Simulation summary

Zn₃Al₂Te₆ (#146) was studied in DD-r2SCANH with spin-orbit coupling, where its lowest direct band-to-band transition energy minus band gap in DD-r2SCANH equals 0.00 eV. Within DD-r2SCANH with spin-orbit coupling, Na₂Bi₄O₇ (#15) is found to have a lowest direct band-to-band transition energy minus band gap in DD-r2SCANH of 0.13 eV. Within DD-r2SCANH with spin-orbit coupling, LuSc(BO₃)₂ (#148) is found to have a lowest direct band-to-band transition energy minus band gap in DD-r2SCANH of 0.00 eV. ScRhO3 (Pnma) was studied in DD-r2SCANH with spin-orbit coupling, where its lowest direct band-to-band transition energy minus band gap in DD-r2SCANH equals 0.01 eV.